O3W [P21/c], bromine-on-oxygen substitution, 4e site, 2-fold W coordination, ⟨d⟩ = 1.97 Å
functional: DD-RSH-CAM
remark: this charge state isn't settled
distance from the Br atom to its nearest neighbour, O (charge +6): 1.70 Å
displacement of the Br atom from the lattice site (charge +6): 2.24 Å
distance from the Br atom to its nearest neighbour, O (charge +5): 1.73 Å
displacement of the Br atom from the lattice site (charge +5): 1.75 Å
distance from the Br atom to its nearest neighbour, W (charge +1): 2.47 Å
displacement of the Br atom from the lattice site (charge +1): 0.82 Å